DFT results

When the ligand-exchange pathway from In(CH3)3 + SiH2Cl2 to InH(CH3)2 + SiHCl2CH3 in the gas phase is calculated with PBE0-D3(BJ)//ωB97X-D3(BJ) (remark: not checked against measurements), the ΔrH(298 K) is -41.4 kJ/mol. When Cl-for-Ru substitution at the Σ5 (210)[001] symmetric tilt grain boundary in RuAl of CsCl type (A = 1.19 nm² per solute) is calculated with DFT-r2SCAN (remark: not checked against measurements), the segregation energy at the most stable site, relative to a substitutional site in bulk RuAl (negative = favorable segregation) is -1.38 eV. We ran HSE06 on r2SCAN geometries on a Zn atom (bonded to 4 O; 2.79 Å from the defect) at an O vacancy (charge +2; the missing O was bonded to 2 In and 2 Zn; nearest metals Zn at 2.3 Å, In at 2.6 Å, Zn at 2.8 Å, In at 2.8 Å and Ga at 3.1 Å) in amorphous mixed oxide of indium, gallium and zinc in the atomic proportions 5:1:3 (remark: such values missed their lab check; a learned potential made the glass; includes a lasting rearrangement of the glass) and found that its ⁶⁷Zn NMR quadrupolar coupling parameter C_Q is 27.5 MHz. When gaseous ZrMeCl (name: chloro(methyl)zirconium) is calculated with ωB97M-V//ωB97X-D3(BJ) (remark: not checked against measurements; a ground state's spin is unsure; not a one-electron transition, so may not be a spectrum's first strong band), the first vertical ionization energy is 6.83 eV. We ran DD-RSH-CAM on Pt on Ga's site in ZnInGaO4 (R3m) and found that its maximum stable charge state is 2 e and its minimum stable charge q_min is -1 e. We ran HSE06-D3(BJ)//r2SCAN+rVV10 on the reaction N-H* + Mo(NtBu)2(NMe2)2 → N-Mo(NtBu)2(NMe2)* + HNMe2 (Mo(NtBu)2(NMe2)2 = bis(tert-butylimido)bis(dimethylamido)molybdenum) on a-Si3N4 with 4.3 NH2/nm² and 4.3 NH/nm² (simulation cell cross-section 2.33 nm²) (remark: not checked against measurements; its edge-sharing tetrahedra may be unusually reactive; one patch of a glass that a learned potential made; the slab has a lower form) and found that its E(separated products) − E(separated reactants) is -1.00 eV. We ran DFT-r2SCAN on a Zn atom (neighbours O at 1.91, 1.92 and 2.09 Å; nearest metal Zn at 2.92 Å; 1.76 Å from the defect) at an O vacancy (charge +1; the missing O was bonded to 1 Ga and 3 Zn; nearest metals Zn at 1.8 Å, Zn at 1.8 Å, Zn at 2.1 Å, Ga at 2.7 Å and In at 3.5 Å) in amorphous mixed oxide of indium, gallium and zinc in the atomic proportions 1:2:1 (remark: a learned potential made the glass; it may ionize in a larger cell; this form is never the stable one in HSE06) and found that its s-orbital spin population in the atom's PAW sphere is 0.046 electrons, its p contribution to the atom's net spin in its projector augmented-wave (PAW) sphere is 0.042 electrons and its local d spin magnetization in the PAW sphere is 0.004 electrons. We ran r2SCAN+rVV10 on Hf(MeCp)2Me(OMe) adsorbed on Ru(0001), with a quarter layer of O in hcp hollows (2×2) (adsorbed as the whole molecule, 0.57 per square nanometre) (remark: at best metastable, as a reacted form is lower in r2SCAN+rVV10) and found that its shortest bond from adsorbate O to surface Ru is 2.21 Å, its shortest bond from adsorbate Hf to surface O is 2.20 Å, its shortest bond from adsorbate H to surface Ru is 2.02 Å, its largest-magnitude change in Hf-O bond length on adsorption (signed) is 0.304 Å, its largest-magnitude change in Hf-C bond length on adsorption (signed) is 0.120 Å and its largest-magnitude change in C-H bond length on adsorption (signed) is 0.037 Å. We ran HSE06 + Boltzmann transport with a constant mean free path on tetragonal Sc2Ni2Sn (P4/mbm) (crystal structure from r2SCAN) (remark: the same calculation in r2SCAN missed its lab check; the mean Hall coefficient's sign depends on the scattering that is assumed; so anisotropic that a polycrystal's value can lie far from the mean) and found that its 1/(e·abs(mean RH)) at 295 K is 1.58 ×10²² cm⁻³ and its Hall mobility per nm of mean free path at 295 K is 2.87 cm² V⁻¹ s⁻¹. When MoO2Cl2 adsorbed on a full inhibitor layer of butanoic acid (bound by nPrCOOH + OH* → C4H7O2* + H2O; 3.4 per nm²) on non-crystalline SiO2 with 4.1 surface OH groups per square nanometer (lateral cell area 1.45 nm², under 10 Pa of gas) is calculated with transition-state theory on HSE06-D3(BJ)//r2SCAN+rVV10 (remark: not checked against measurements; one patch of a glass that a learned potential made; the slab has a lower form; with estimated vibrations), the log10 of the equilibrium fractional coverage by the intact molecule at 400 °C, ignoring reactions is -7.5. When F on As's site in zinc-blende GaAs (F-43m) (charge +1, spin 1/2, about Cs symmetry, nucleus: As with 4 Ga at 2.45 to 2.48 Å, 2.48 Å from the atom with the most spin) is calculated with DFT-HSE06 (remark: this charge is never the stable one; the isotropic part lacks core polarization; in a test radical the isotropic part was over 25% off the all-electron value), the isotropic part of the ⁷⁵As hyperfine interaction is 62.9 MHz and the ⁷⁵As dipolar hyperfine coupling A_dip (A∥ = A_iso + 2A_dip) is 11.2 MHz. We ran r2SCAN+rVV10 on rev-vdW-DF2 geometries on an ordered monolayer of the alkyne C14H26 (R-C≡CH → RCC* + ½ H2, R = dodecyl) on pristine Mo(110) (Γ = 4.77 molecules nm⁻², 1/cell) (remark: not checked against measurements) and found that its reaction energy per molecule relative to the uncoated surface and gas-phase molecules (negative = favorable) is -4.57 eV and its φ (uncoated substrate) is 4.76 eV. When the reaction Zn(C2H5)(acac)* → Zn(acac)* + C2H5* on Ni(111) (acac: acetylacetonate) is calculated with harmonic transition-state theory on r2SCAN+rVV10//rev-vdW-DF2 (remark: the same calculation in rev-vdW-DF2 missed its lab check on barriers; no saddle, as the path falls straight to the products), the decadic logarithm of the forward rate coefficient in s⁻¹ at 200 °C is 7.9, the decadic logarithm of the forward rate coefficient in s⁻¹ at 300 °C is 8.6, the decadic logarithm of the forward rate coefficient in s⁻¹ at 400 °C is 9.1, the log10 of the reverse reaction rate per site in s⁻¹ at unit coverages and 300 °C is 7.2 and the log10 γ at 300 °C, γ = reaction probability per gas-surface collision is 0.0. When P42/nmc-phase HfO2 whose cation sites are 6.25% Nd and whose O sites are 1.56% vacant, the vacancies compensating the dopant (relaxed lattice parameters and positions (zero stress), one Hf30Nd2O63 SQS, no configurational averaging) is calculated with HSE06 on r2SCAN+rVV10 geometries (remark: not checked against measurements; the tetragonal cell is distorted, and is tetragonal only on average; 4f levels left out), the highest occupied level relative to that of the polar Pca2_1 phase, aligned at the anions is -0.02 eV and the lowest unoccupied level relative to that of the polar Pca21 phase, aligned at the anions is 0.93 eV. When the gas-phase reaction Si(NEtMe)4 + NH3 → Si(NH2)(NEtMe)3 + HNEtMe is calculated with transition-state theory on ωB97M(2)//PBE0-D3(BJ) (remark: not checked against measurements; the barrier from the reactants' complex may be much higher), the log10 of the rate per molecule in s⁻¹ at a co-reactant partial pressure of 100 Pa and 200 °C is -17.6, the log10 of the rate per molecule in s⁻¹ at a co-reactant partial pressure of 100 Pa and 300 °C is -14.3 and the log10 of the rate per molecule in s⁻¹ at a co-reactant partial pressure of 100 Pa and 400 °C is -11.9. When a Sn atom occupying a Ti lattice site (Sn_{Ti}) in macedonite (PbTiO3) is calculated with DFT-r2SCAN (remark: this charge state isn't settled), the minimum Sn–O interatomic distance in charge state +2 is 2.01 Å and the tin displacement from the lattice site in the +2 charge state is 0.19 Å. When CH3NC(CH3)NCO adsorbed on the Cu(111) surface is calculated with detailed balance with unit sticking on r2SCAN+rVV10//rev-vdW-DF2 (remark: the same calculation in rev-vdW-DF2 missed its lab check on binding energies), the log10(k_des/s⁻¹) at 200 °C is 1.1, the log10(k_des/s⁻¹) at 300 °C is 4.1 and the log10(k_des/s⁻¹) at 400 °C is 6.2. When 1.85 at.% Bi-substituted Ge (Fd-3m, impurity density 8.1×10²⁰ cm⁻³) (neutral dopants on a regular lattice, r2SCAN cell of the dopant-free crystal, SOC off, L valley used for the CBM) is calculated with HSE06 on r2SCAN geometries (remark: not checked against measurements), the VBM shift upon doping, with host-core alignment is -0.042 eV, the band-unfolding weight of the VBM state is 99 %, the percentage contribution of bismuth to the valence band maximum (VBM) is 3.1 %, the shift of the conduction band minimum on doping, referenced to the host atomic cores is -0.114 eV, the CBM spectral weight is 96 % and the Bi character of the CBM is 3.9 %. We ran r2SCAN+rVV10 on HfO2:Ce (antipolar Pbca, 6.25% of cation sites, adjacent cation planes ⊥ polar-phase b filled sequentially) (fully relaxed Hf30Ce2O64 supercell) (remark: not checked against measurements) and found that its total energy difference with respect to the polar Pca2_1 polymorph is -16.5 meV per formula unit. We ran transition-state theory on ωB97M-V//r2SCAN+rVV10 on the reaction Mo(cht)(CO)3 → Mo(cht)(CO)2* + CO (Mo(cht)(CO)3 = tricarbonyl(cycloheptatriene)molybdenum) at a full inhibitor layer of acetylacetone (enol) (bound by Hacac + OH* → C5H7O2* + H2O; 3.6 per nm²) on non-crystalline Al2O3 with 7.2 surface OH groups per square nanometer (lateral cell area 1.11 nm², under 10 Pa of gas) (remark: not checked against measurements; a surface atom is drawn up, over an unknown barrier; an unconfirmed saddle; one patch of a glass that a learned potential made; the slab has a lower form; with estimated vibrations) and found that its common logarithm of the net per-site reaction rate in s⁻¹ at 150 °C, competition from other reactions ignored is -23.6, its common logarithm of the net per-site reaction rate in s⁻¹ at 250 °C, competition from other reactions ignored is -19.5 and its common logarithm of the net per-site reaction rate in s⁻¹ at 350 °C, competition from other reactions ignored is -16.7. We ran LAK on r2SCAN geometries on an O atom (bonded to 4 Zn; 3.83 Å from the defect) at interstitial H (charge -1; as H on metal; nearest metals Zn at 1.7 Å, Zn at 1.7 Å, Zn at 2.6 Å, Zn at 2.6 Å and Zn at 2.7 Å) in amorphous ternary oxide containing indium and zinc in a mole ratio of 1 to 3 (remark: such values missed their lab check; a learned potential made the glass; usually not the lowest form at this charge) and found that its NQCC C_Q for ¹⁷O is -2.32 MHz. When Co-segregated Ru(0001)/TaN(0001) coincidence interface, with TaN in the WC prototype and Ta-terminated (areal solute density 1/1.01 nm⁻², commensurate 16:13 surface cells, θ = 13.9°, ε(TaN) = 2.2%, 2.2%) is calculated with DFT-PBEsol (remark: not checked against measurements; an idealized interface, with no sites tried inside the TaN), the segregation energy at the most stable site, relative to a substitutional site in bulk Ru (negative = favorable segregation) is -0.56 eV. When an adsorbed silver cluster of 5 atoms on single-layer MoS2 (most stable structure located, not reacted with the substrate) is calculated with r2SCAN+rVV10 (remark: this method missed its lab check; the program warned about an electronic state), the average adatom–adatom binding energy per atom of the cluster, isolated-adatom reference (positive = attractive) is 0.95 eV, the energy required to detach a single atom from the cluster onto the bare surface as an isolated adatom is 1.29 eV, the E/atom above the bulk metal is 1.36 eV, the cohesive energy per atom of the adsorbed cluster, including its bonding to the surface, vs. free atoms (positive = bound) is 1.81 eV and the ΔE of fission into supported clusters of size 3 and 2 is 1.55 eV. When BuSH adsorbed on bare W(110) (coverage 0.88 per nm², reacted: split into C4H9S (on W) and H (on W), 1 S-H bond opened) is calculated with r2SCAN+rVV10 (remark: this method missed its lab check; other products may be lower), the reactive adsorption energy from the gas (negative if exothermic) is -3.87 eV. We ran r2SCAN+rVV10 on the reaction ZnI* + F* → Zn vacancy + ZnFI(g) at a top Zn atom (originally bonded to 5 F) on (110) surface of ZnF2 (1.65 nm^2 surface supercell) (remark: not checked against measurements) and found that its E_des of the etch product is 3.56 eV. We ran DFT (LDA) on polar orthorhombic (Pca21) ZrO2 with Al on 3.12% of the cation sites and Ta on 3.12% of the cation sites (unstressed, one Zr30AlTaO64 special quasi-random structure, single-domain, long axis labelled 1, positive 3 along the polarization relative to the fluorite parent phase) (remark: not checked against measurements) and found that its 33 component of the piezoelectric strain tensor d is -3.4 pm/V, its 31 component of the piezoelectric strain tensor d is -1.7 pm/V, its 32 component of the piezoelectric strain tensor d is -2.9 pm/V, its 15 component of the piezoelectric strain tensor d is -2.6 pm/V, its 24 component of the piezoelectric strain tensor d is 9.9 pm/V and its clamped-film piezoelectric coefficient d33,f along c is -4.94 pm/V. When substitutional N on the O site in amorphous In-Zn-O (In:Zn = 1:2) (at an O site originally bonded to Zn at 1.93 Å, Zn at 2.07 Å, Zn at 2.07 Å, Zn at 2.15 Å, Zn at 2.16 Å, Fermi level at the conduction band minimum, against ½N2 and ½O2) is calculated with HISS (remark: a learned potential made the glass; not checked against measurements, and a related check on crystals missed; a single hole may be bound too weakly; one site in one model), the E_form, charge state 0 is 4.71 eV. When As in an interstitial position (As_{i}) in 3C-SiC (defect charge +5, carrier-phonon scattering not included) is calculated with PBEsol (partly with r2SCAN force constants) + T-matrix and Boltzmann transport (remark: the same calculation in r2SCAN missed its lab check on dopants that give free carriers; the defect's scattering is probably a little low; may not be converged in the phonon mesh; rough, as it's largely extrapolated to long waves), the κph (T = 300 K, n_def = 1 × 10²¹ cm⁻³) is 55.6 W m-1 K-1. When the transition state of the gas-phase oxidative addition Rh(acac) + HCl → RhH(acac)Cl (triplet path; acac: acetylacetonate) is calculated with ωB97X-D3(BJ), the imaginary frequency magnitude is 491 cm-1, the Hirshfeld charge of the first reactant fragment is 0.11 e and the fragment spin population of reactant 1 is 1.97. When a free-standing HfO2 slab (parent phase: tetragonal P42/nmc, orientation: (110), cation layers: 4) (indices referred to a 3.6 × 3.6 × 5.2 Å cell, in-plane lattice parameters optimized, as-cut areas used, clean surfaces, symmetry-constrained) is calculated with one-shot HSE06 on r2SCAN+rVV10 orbitals and geometries (remark: not checked against measurements; keeps its phase only while its symmetry is held; the k-mesh can miss a band edge), the mean ionization potential (IP) of the top and bottom surfaces is 8.43 eV, the electron affinity averaged over both surfaces is 3.57 eV and the computed energy band gap (counting any surface states) is 4.86 eV. We ran scalar-relativistic LDA on an isolated pair of neutral Cs and Hg atoms (lowest electronic state found, relative to the separate atoms) (remark: not checked against measurements) and found that its interatomic potential at 0.4 Å is 9197.6 eV, its interatomic potential at 0.45 Å is 6449.0 eV, its interatomic potential at 0.5 Å is 4679.4 eV, its interatomic potential at 0.6 Å is 2615.7 eV, its interatomic potential at 0.7 Å is 1516.7 eV and its interatomic potential at 0.8 Å is 923.5 eV. We ran r2SCAN+rVV10 on a shorted capacitor of wurtzite AlN (0001) between NbN(110) electrodes (8 cation planes thick, rock-salt NbN strained to fit the film, abrupt single-domain model) (remark: this method missed its lab check; includes any change in the interface's bonding) and found that its change in electron barrier height on polarisation reversal (pointing away from the electrode minus towards it) is 0.74 eV, its thick-film-scaled change in the interfacial barrier EC − EF on ferroelectric switching (P away from minus toward the electrode) is 0.77 eV and its λ_eff of the electrode/film interface is 0.025 Å.